DFT results

Crystal, Symmetry, Method, Compression modulus [GPa]
Ni4ZrTi2Si4, Immm, PET-OMat-S (machine-learned potential), 166